DFT results

PW6B95-D3(BJ)//ωB97X-D3(BJ) predicts that the reactant complex of the gas-phase oxidative addition Rh(C2H4)Cp + HF → RhH(C2H4)CpF (spin-zero state) (remark: not checked against measurements) has an enthalpy relative to the separated reactants at 298 K of -23.9 kJ mol⁻¹.

ωB97M-V//ωB97X-D3(BJ) gives the precursor complex in the gas-phase ligand metathesis of RhF6 with In(CH3)3 giving Rh(CH3)F5 and In(CH3)2F (S = 3/2) (remark: not checked against measurements) an enthalpy relative to the separated reactants at 298 K of -426.9 kJ mol⁻¹.

ωB97M-V//ωB97X-D3(BJ) gives the WH(O)F3···SiF(CH3)3 product complex formed by gas-phase ligand exchange between WOF4 and SiH(CH3)3 (spin-zero state) (remark: not checked against measurements) an enthalpy relative to the separated reactants at 298 K of -73.1 kJ mol⁻¹.

PW6B95-D3(BJ)//ωB97X-D3(BJ) predicts that the reactant complex of the gas-phase ligand exchange Sc(MeCp)3 + Al(CH3)3 → Sc(MeCp)2(CH3) + Al(MeCp)(CH3)2 (spin-zero state) (remark: not checked against measurements) has an enthalpy relative to the separated reactants at 298 K of -50.1 kJ mol⁻¹.

r²SCAN-D4//ωB97X-D3(BJ) predicts that the initial complex formed between Sn(CH3O)2Cl2 and CH3OH in the gas phase before protolytic cleavage to Sn(CH3O)3Cl and HCl (spin-zero state) (remark: not checked against measurements) has an enthalpy relative to the separated reactants at 298 K of -58.5 kJ mol⁻¹.

PW6B95-D3(BJ)//ωB97X-D3(BJ) gives the initial complex formed between W(OH)Br4 and H2O in the gas phase before protolytic cleavage to W(OH)2Br3 and HBr (spin multiplicity 2) (remark: not checked against measurements; strong spin-orbit coupling is left out) an enthalpy relative to the separated reactants at 298 K of -62.9 kJ mol⁻¹.

PW6B95-D3(BJ)//ωB97X-D3(BJ) gives the reactant complex of the gas-phase ligand exchange RhCl(CO)2 + Ga(CH3)3 → Rh(CH3)(CO)2 + Ga(CH3)2Cl (singlet) (remark: not checked against measurements) an enthalpy relative to the separated reactants at 298 K of -115.3 kJ mol⁻¹.

r²SCAN-D4//ωB97X-D3(BJ) predicts that an intermediate of the gas-phase ligand exchange RhCl3 + Al(N(CH3)2)3 → Rh(N(CH3)2)Cl2 + Al(N(CH3)2)2Cl (singlet, with both the old and the new bonds) (remark: not checked against measurements; a ground state's spin is unsure) has an enthalpy relative to the separated reactants at 298 K of -357.4 kJ mol⁻¹.

r²SCAN-D4//ωB97X-D3(BJ) gives the product complex of the gas-phase reaction Ru(C2H5)Cp(CO)2 + SiH(OSiH3)3 → RuH(C2H5)(CO)2 + Si(OSiH3)3(cyclo[CHCHCHCHCH]) (singlet; second reactant: a molecular model of a hydride; surface modeled: silica) (remark: not checked against measurements) an enthalpy relative to the separated reactants at 298 K of 67.0 kJ mol⁻¹.

PW6B95-D3(BJ)//ωB97X-D3(BJ) gives the product complex of the gas-phase abstraction Ru(acac)3 + OH → Ru(CH3C(O)CHC(CH2)O)(acac)2 + H2O (triplet; acac: acetylacetonate) (remark: not checked against measurements) an enthalpy relative to the separated reactants at 298 K of -137.6 kJ mol⁻¹.

PW6B95-D3(BJ)//ωB97X-D3(BJ) gives the initial complex formed between Ta(NH2)3Cl2 and NH3 in the gas phase before protolytic cleavage to Ta(NH2)4Cl and HCl (spin-zero state) (remark: not checked against measurements) an enthalpy relative to the separated reactants at 298 K of -76.8 kJ mol⁻¹.

r²SCAN-D4//ωB97X-D3(BJ) gives the reactant complex of the gas-phase insertion Pt(CH3)2(cod) + SiHCl → Pt(SiHClCH3)(CH3)(cod) (singlet; cod: 1,5-cyclooctadiene) (remark: not checked against measurements) an enthalpy relative to the separated reactants at 298 K of -106.6 kJ mol⁻¹.